Calculated properties

| crystal | symmetry | case | method | Bader atomic charge at a single N site (distance to defect centre: 0.9 Å) [e] | Bader atomic charge at a single N site (distance to defect centre: 1.9 Å) [e] | average Bader charge of 2 N atoms 2.4 Å from the defect center [e] | Bader atomic charge at a single Si site (distance to defect centre: 2.6 Å) [e] | average Bader charge of 2 N atoms 2.9 Å from the defect center [e] | average Bader charge of 2 Si atoms 3.0 Å from the defect center [e] |
|---|---|---|---|---|---|---|---|---|---|
| beta-Si3N4 | P63/m | C on Si's site next to Hf on Si's site, charge 0 | r²SCAN | -1.78 | -2.17 | -1.83 | 3.09 | -2.12 | 3.06 |